Within DD-PBE0 on HSE06 geometries, the tin-vacancy pair (Sn_{Ga}–V_{Ga}) in gallium monoarsenide (charge -1, spin 1/2, about C1 symmetry, nucleus: Ga with 4 As at 2.45 to 2.48 Å, 2.45 Å from the atom with the most spin) (remark: probably depends on the cell's size; sensitive to the k-mesh; the isotropic part lacks core polarization) is found to have a ⁶⁹Ga isotropic hyperfine coupling of -28.8 MHz and a dipolar hyperfine coupling T(⁶⁹Ga) (A∥ = A_iso + 2T) of 2.63 MHz. rutile TiO2 with 1 P for Ti and 1 N for O in 16 formula units (lowest arrangement found, stress-free, space group Cm, the ideal rutile cell's axes a ≤ b, single domain at 0 K and fixed strain) was studied in LDA (remark: the same calculation in r2SCAN+rVV10 missed its lab check; the rutile cell is partly reconstructed; the rutile cell can't hold a distortion that may lower it; the cell is polar, so this may be a frozen ferroelectric's response; undoped rutile TiO2 comes out much too soft), where its εr along c between E = −1 and +1 MV/cm equals 131, its induced polarization along c at 1 MV/cm equals 11.50 μC cm⁻² and its charged energy density for a c-axis field of 1 MV/cm equals 5.62 J/cm³. Within HSE06 (relaxed in HSE06), F on O's site in amorphous In-Ga-Zn oxide (In:Ga:Zn = 3:1:2) (at an O site originally bonded to In at 2.08 Å, In at 2.16 Å, In at 2.20 Å, In at 2.28 Å) (remark: a learned potential made the glass; not checked against measurements; one site in one model; one of its charges may have a lower form) is found to have a (+1/−1) CTL below the CBM of -0.67 eV. Within r²SCAN, niobium at the Σ13 (31-40)[0001] symmetric tilt boundary of hexagonal close-packed Ru (1 solute atom per 0.83 nm²) (remark: not checked against measurements; the host has moments that may be an artifact) is found to have a solute energy at the fracture surface, left in place after cleavage, relative to substitutional solution in bulk Ru (negative = segregates) of -0.58 eV. Within PBEsol, transgranular (lattice) diffusion of Hf in fcc Cu (remark: the same calculation in r2SCAN missed its lab check) is found to have an E(substitutional Hf) − E(most stable Hf state there) of 0.00 eV and a relative energy of the substitutional Hf–vacancy pair on Cu sites, referenced to the most stable Hf state there of 1.04 eV. Cr at the coincidence interface of Ir(111) with O-terminated α-quartz SiO2(0001) (substituting for Ir 0.7 Å from the interface plane, one solute atom per 0.83 nm², matched at 13:4 surface cells, rotated by 13.9°, SiO2 strained by -0.4% and -0.4%) was studied in r²SCAN (remark: not checked against measurements; an idealized interface, with no sites tried inside the SiO2; the partner has distorted), where its E_seg relative to a substitutional site in bulk Ir (negative if bound) equals -1.42 eV. The band of the Si-Si stretch of SiH bonded to two Cl and Si (mixed with the symmetric Si-Cl stretch of Cl bonded to Si; motion of the slab's own bonds; one mode per cell) at the reacting site after the step SiH2Cl2(g) → SiHCl2* + H* (at an adatom and the nearest rest atom (bare Si and bare Si)) on clean Si(111)-(2×2) adatom surface (1.5 nm² surface cell) was studied in r²SCAN+rVV10 (remark: the product may have lower forms; less sure, as it couples to atoms that were held), where its relative weight of the specified vibration in the band equals 36 %. the reaction MoCp2Cl2* → Mo(cyclo[CCHCHCHCH])CpCl2* + H* on Mo(110) precovered with 3.4 C2H5 per nm² (supercell area of 1.75 nm²) was studied in harmonic transition-state theory on r²SCAN+rVV10//rev-vdW-DF2 (remark: the same calculation in rev-vdW-DF2 missed its lab check on clean surfaces' barriers; an adsorbed state may be short-lived; it may split as it lands; may be too fast, as any rise to the separated fragments isn't counted; further bonds break past the saddle), where its log₁₀ of the forward rate constant kf (s⁻¹) at 200 °C equals 11.6, its log₁₀ of the forward rate constant kf (s⁻¹) at 300 °C equals 11.8 and its log₁₀ of the forward rate constant kf (s⁻¹) at 400 °C equals 11.9. Within r²SCAN+rVV10, a surface O atom (bonded to Si, and to Zr of the adsorbate; 0.2 Å below the adsorbate-free surface's top heavy atom) beside the adsorbed product of the step O-Zr(C5H5)(NMe2)2* + O3 → O-Zr(NMe2)2(C5H5O3)* (earlier: ZrCp(NMe2)3 binds at O-H and loses NMe2 as HNMe2) on silanol-terminated SiO2 (α-cristobalite, (101) face) with 4.9 single ≡Si–OH sites per nm² (surface coverage 0.61 nm⁻²) (remark: the product may have lower forms) is found to have an oxygen–silicon bond length of 1.60 Å and an oxygen–zirconium bond distance to the adsorbate of 2.02 Å. The magnesium-silicon pair (Mg_{Hf}–Si_{Hf}) in hafnium zirconate (space group Pc, No. 7) (polar orthorhombic phase, Hf and Zr in alternate (001) planes, charge -1, spin 1/2, about C1 symmetry, nucleus: Zr with 7 O at 2.10 to 2.22 Å, 2.15 Å from the atom with the most spin) was studied in PBEsol on HSE06 geometries (remark: this charge is never the stable one; the sign means little, as η is near 1), where its ⁹¹Zr quadrupole coupling constant CQ equals -17.3 MHz. Within DD-PBE0 on HSE06 geometries, the arsenic-boron pair (As_{Si}–B_{C}) in 4H-carborundum (4H polytype, charge +1, spin 1/2, on the quasi-cubic site of C and the quasi-cubic site of Si, about C1 symmetry, nucleus: As with 3 C at 1.93 Å and 1 B at 1.94 Å, part of the defect, 1.94 Å from the atom with the most spin) (remark: probably depends on the cell's size) is found to have a ⁷⁵As NQCC of -104 MHz and a N↑ − N↓ in the atom's Voronoi cell of 0.000 electrons. Within harmonic transition-state theory on r²SCAN+rVV10//rev-vdW-DF2, the decomposition Al(C2H5)I2* → AlI2* + C2H5* on θ-CuAl2(101) with Al/Cu termination (remark: the same calculation in rev-vdW-DF2 missed its lab check on barriers) is found to have a log₁₀ of the forward rate constant kf (s⁻¹) at 200 °C of 5.0, a log₁₀ of the forward rate constant kf (s⁻¹) at 300 °C of 6.2, a log₁₀ of the forward rate constant kf (s⁻¹) at 400 °C of 7.0, a lg(k_rev/s⁻¹) at 300 °C, site-normalised, unit coverages of 8.6 and a log10 of the fraction of gas-phase collisions with the surface that lead to reaction at 300 °C of 0.0. Within LAK ΔSCF on r²SCAN geometries, an In atom (neighbours O at 2.01, 2.01, 2.05 and 2.08 Å; nearest metal In at 3.06 Å; 2.52 Å from the defect) at an O vacancy (charge +2; the missing O was bonded to 4 In; nearest metals In at 2.4 Å, In at 2.5 Å, In at 2.5 Å, In at 2.7 Å and Zn at 3.5 Å) in amorphous indium-zinc oxide (2:1 In:Zn) (remark: not checked against measurements; a learned potential made the glass; without the cell's charged background, about 0.2 eV higher per unit of positive charge) is found to have an In 3d XPS binding energy shift vs. the mean over In atoms in the defect-free film of -0.03 eV. Within ωB97X-D3(BJ), the gas-phase reaction between SiCl(CH3)3 and atomic Br yielding SiCl(CH2)(CH3)2 and HBr by abstraction is found to have a ΔrS(298 K, 1 bar) of 41.4 J/(mol K) and a zero-point vibrational energy contribution to the heat of reaction of -19.7 kJ/mol. Within HSE06 on r²SCAN geometries, an O atom (bonded to 4 Ga; 3.16 Å from the defect) at an O vacancy (charge 0; the missing O was bonded to 1 In and 2 Ga; nearest metals In at 1.3 Å, Ga at 1.6 Å, In at 3.5 Å, Ga at 3.5 Å and Ga at 3.5 Å) in amorphous In-Ga oxide (In:Ga = 1:1) (remark: such values missed their lab check; a learned potential made the glass; includes a lasting rearrangement of the glass) is found to have a NQCC C_Q for ¹⁷O of -4.22 MHz. Within HSE06 on r²SCAN geometries, an O atom (bonded to 3 In and 1 Zn; 3.36 Å from the defect) at an O vacancy holding one H (charge -1; as H on metal; the missing O was bonded to 2 In and 2 Zn; nearest metals Zn at 1.9 Å, In at 2.2 Å, In at 2.3 Å, Zn at 2.3 Å and Zn at 3.0 Å) in non-crystalline In–Ga–Zn oxide with [In]:[Ga]:[Zn] = 3:1:1 (remark: such values missed their lab check; a learned potential made the glass; it may ionize in a larger cell; metals trap two of the electrons, and in HSE06 such forms are almost never as stable as charge +1) is found to have a NQCC C_Q for ¹⁷O of 2.07 MHz. Within r²SCAN+rVV10 + harmonic transition-state theory on rescaled r²SCAN geometries and vibrations, I_{i} migration in dititanium nitride (space group P42/mnm, No. 136) (parallel to [001], where diffusion is fastest, HI and H2 partial pressures of 1 bar each, dilute-solution approximation, ignoring compound formation) (remark: not checked against measurements; the lowest interstitial has a host atom off its site, which may take a high barrier to reach; in the undisturbed crystal it would dissolve less, bind to vacancies more strongly and perhaps move faster; the small cell strains the interstitial, raising its energy; the small cell strains the saddle, raising its energy; one saddle of the network is mostly a move of host atoms, with an assumed prefactor; reaching this path from the most stable site may cost more) is found to have a log₁₀[Φ/(atoms m⁻¹ s⁻¹)] at 100 °C of -81.7, a log₁₀[Φ/(atoms m⁻¹ s⁻¹)] at 400 °C of -38.2 and a log₁₀[Φ/(atoms m⁻¹ s⁻¹)] at 800 °C of -17.9. Within HSE06 ΔSCF on r²SCAN+rVV10 geometries, a surface Ga atom (bonded to 4 O, and to S of the adsorbate; 1.9 Å below the adsorbate-free surface's top heavy atom) beside the adsorbed product of the step OH* + H2S → SH* + H2O on hydroxylated β-Ga2O3(010) surface with 5.8 terminal and 5.8 bridging OH groups per nm² (surface coverage 0.73 nm⁻²) (remark: its lab check passed, but had no case like this; the product may have lower forms) is found to have a gallium 2p3/2 core-electron binding energy shift (ΔCEBE) from the same level in the substrate of 0.05 eV. Within HSE06, a Si dangling bond (backed by two Si and one Ge, a model of the Pb1 centre) with added H near the interface of SiO2 on strained Si0.75Ge0.25(001), lattice-matched in-plane to Si (within Si0.75Ge0.25, 1.0 Å from interface no. 1) (remark: one site in one model) is found to have a net spin magnetic moment in charge state 0 of 0.00 Bohr magnetons. Within HSE06-D3(BJ)//r²SCAN+rVV10 with a ωB97M-V cluster correction, the etch step (*N)SiF3 + COF2(g) → *N(COF) + SiF4(g) (COF2 breaking the last Si-N back bond; once the site has reacted with 2 HF; the site also has a dative bond) on β-Si3N4(0001) (NH2: 6.0 nm⁻², NH: 6.0 nm⁻²) (cell area 1.50 nm²) (remark: not checked against measurements; other bonds change too; the reference surface relaxed to a lower form) is found to have a reaction energy ΔEr (free reactants → free products) of -0.96 eV. A Ga atom (bonded to 5 O; 3.24 Å from the defect) at an O vacancy holding one H (charge +1; as H on metal; the missing O was bonded to 1 In, 1 Ga and 1 Zn; nearest metals Ga at 1.9 Å, In at 2.1 Å, Zn at 2.2 Å, Ga at 3.5 Å and Zn at 3.6 Å) in non-crystalline In–Ga–Zn oxide with [In]:[Ga]:[Zn] = 1:4:1 was studied in LAK on r²SCAN geometries (remark: such values missed their lab check; a learned potential made the glass), where its C_Q (e²qQ/h) of ⁷¹Ga equals -10.9 MHz. Within RPBE//r²SCAN+rVV10, the etch step PF3(g) → F (on 1 Al) + PF2 (on 2 Al and 1 O) (PF3 breaking its P-F bond) on clean α-Al2O3(1-102) surface (cell area 1.22 nm²) (remark: not checked against measurements; the path starts from an adduct; the saddle covers only a later part of the step) is found to have an activation energy Ea referenced to the path's starting point of -0.01 eV and a transition state energy ETS referenced to the free reactants of -0.94 eV. Within PBEsol, the platinum-vacancy pair (Pt_{Ta}–V_{Ta}) in θ-tantalum(III) nitride (space group P-6m2, No. 187) (most stable configuration on the diffusion path) (remark: not checked against measurements) is found to have a minimum principal component of the elastic dipole tensor (positive = expansive) of -12.4 eV, an intermediate eigenvalue of the elastic dipole tensor (positive for lattice expansion) of 1.3 eV and a largest eigenvalue of the defect force-dipole tensor (positive when the defect expands the lattice) of 1.3 eV. the Ti_6 cluster supported on bare rutile TiO2(110) (unreacted adsorbed state) was studied in HSE06+D3(BJ)//r²SCAN+rVV10 (remark: the same calculation in r2SCAN+rVV10 missed its lab check; a larger cell may hold a lower, longer shape; rests on an intact structure that is metastable against reacting with the surface; the program warned about an electronic state; depends on the slab's thickness; the flat form isn't level), where its E_upright/heaped − E_flat equals -0.07 eV. Within PBEsol, the band of the rock of CH3 bonded to C (mixed with the twist of CH2 bonded to C and Ir; twist of CH2 bonded to C and Zn; the highest in wavenumber of 3 such; 2 modes per cell) at the reacting site after the step ZnEt2 → ZnEt* + Et* on bare Ir(111) (1.0 nm² cell) (remark: such values missed their lab check in r2SCAN+rVV10; the product may have lower forms) is found to have a harmonic band position averaged over modes with intensities as weights of 1178 cm^-1. The iron-hydrogen pair (Fe_{Ga}–H_{i}) in gallium mononitride (total magnetic moment 5 μB for q = +1 and 4 μB for q = 0, metastable configuration at q = +1) was studied in HISS (remark: such values missed their lab check), where its ΔE_rel at q = +1, initial geometry q = 0 equals 0.72 eV and its ΔE_rel at q = 0, initial geometry q = +1 equals 1.34 eV. Within r²SCAN, an In atom (bonded to 4 O; to 5 O without the defect; 1.77 Å from the defect) at an O vacancy with one H 3.5 Å away (charge -1; as H on metal; the missing O was bonded to 1 In and 3 Zn; the metals nearest to the vacant site are In at 1.6 Å, In at 1.8 Å, Zn at 2.0 Å, Zn at 3.6 Å and In at 3.9 Å) in amorphous InGaZnO4 (cooled at 270 K/ps) (remark: not checked against measurements; a learned potential made the glass; metals trap two of the electrons, and in HSE06 such forms are almost never as stable as charge +1; includes a lasting rearrangement of the glass; without the cell's charged background, about 0.2 eV higher per unit of positive charge; with the core hole its sign may differ) is found to have an initial-state indium 1s core-electron binding energy minus its mean value in the film without defects of 0.83 eV and a defect-induced initial-state shift in the In 1s binding energy of the same atom of 0.72 eV. Within PBEsol on HSE06 geometries, F on O's site next to Si on Hf's site in HfO2 (space group Pca21) (charge 0, spin 1/2, on the O site with 3 Hf at a mean 2.10 Å, about C1 symmetry) (remark: this charge is never the stable one; the electron may be partly the host's own) is found to have a sum of F atomic spin populations of 0.04 electrons, a sum of Hf atomic spin populations of 0.07 electrons, a sum of O atomic spin populations of 0.33 electrons and a sum of Si atomic spin populations of 0.56 electrons. Within r²SCAN on HSE06 geometries, substitutional yttrium on the germanium site in rutile germanium(IV) oxide (charge +1, spin 1, about C2v symmetry, nucleus: Ge with 6 O at 1.83 to 1.98 Å, 1.98 Å from the atom with the most spin, mean of 2 alike) is found to have an e²qQ/h of ⁷³Ge of 16.1 MHz and a N↑ − N↓ in the atom's Voronoi cell of -0.009 electrons. Substitutional selenium on the oxygen site in baddeleyite (zirconium(IV) oxide) (charge +3, spin 1/2, on the O site with 3 Zr at a mean 2.09 Å, about C1 symmetry, nucleus: Zr with 7 O at 2.03 to 2.30 Å and 1 Se at 3.54 Å, 3.54 Å from the atom with the most spin) was studied in HSE06 (remark: this charge is never the stable one; the isotropic part is numerically unsure by about 3 MHz; the isotropic part lacks core polarization), where its ⁹¹Zr Fermi contact term A_iso equals -4.49 MHz. Within HSE06 on r²SCAN geometries, an H atom (of a hydroxyl; nearest O at 0.980 and 1.83 Å; its O has Zn at 2.00 Å (which has 4 O), In at 2.26 Å (5 O), In at 2.34 Å (6 O)) at interstitial H (charge -1; as a hydroxyl; nearest metals In at 2.4 Å, Zn at 2.4 Å, In at 2.5 Å, Ga at 2.6 Å and In at 3.1 Å) in amorphous In-Ga-Zn oxide (In:Ga:Zn = 3:2:1) (remark: such values missed their lab check, which had only other elements; a learned potential made the glass; metals trap two of the electrons, and in HSE06 such forms are almost never as stable as charge +1) is found to have a C_Q(²H) of 0.251 MHz and a quadrupole asymmetry parameter η of 0.04. Substitutional tin on the vanadium site in divanadium nitride (space group P-31m, No. 162) was studied in r²SCAN, where its net Bader charge of tin equals 0.23 e, its Sn site moment, m(Sn) equals 0 Bohr magnetons, its relaxation volume equals 8.4 Å^3, its shortest tin-nitrogen distance equals 2.20 Å and its shortest tin-vanadium distance equals 2.69 Å.